With HSE06, we obtain for a Hf vacancy defect (Vac_{Hf}) in ferroelectric orthorhombic hafnia (spin-polarized, total moment 0 μB at charge state -2 and 1 μB at charge state -3, not the lowest-energy structure but a metastable one at charge state -2) (remark: one charge is never the lowest (negative U)) a mass-weighted displacement ΔQ between the charge states (-2/-3) of 7.52 amu^½ Å and a largest displacement of an atom between the charge states (-2/-3) of 0.79 Å.